First-principles data

Calculations on CH₃CH₂C(O)CHCHCHCH* dissociation to CH₃CH₂C(O)CHCHCHC* + H* at the (0001) surface of ruthenium with harmonic transition-state theory on RPBE//rev-vdW-DF2 yield a base-10 logarithm of the forward reaction rate constant in s⁻¹ at 200 °C of 9.3, a base-10 logarithm of the forward reaction rate constant in s⁻¹ at 300 °C of 10.0, a base-10 logarithm of the forward reaction rate constant in s⁻¹ at 400 °C of 10.4 and a log10(k_rev/s⁻¹) at 300 °C, per site at unit coverages of 6.5.

Calculations on CCHCH(O)CCC* → CCCCHO* + CHC* on Mo(110) with harmonic transition-state theory on RPBE//rev-vdW-DF2 yield a base-10 logarithm of the forward reaction rate constant in s⁻¹ at 200 °C of 9.3, a base-10 logarithm of the forward reaction rate constant in s⁻¹ at 300 °C of 10.0, a base-10 logarithm of the forward reaction rate constant in s⁻¹ at 400 °C of 10.5 and a log10(k_rev/s⁻¹) at 300 °C, per site at unit coverages of -0.3.